Calculated properties

SnSSe (1 1 0) surface (Imma), 5.3 Å thick / HSE06@PBE / computed E_g^dir 1.877 eV
LiPt (P-6m2), (11-20) surface, 4.1 Å film / DFT (PBEsol) / electron work function 4.10 eV
CoCuSi2 (Pmc21), (010) surface, 16.9 Å film / DFT (PBE) / electronic density of states near the Fermi level (within about 0.2 eV) 0.431 states/eV per atom
LaBi3Al4O12 (Im-3m) / TPSS / computed E_g 2.55 eV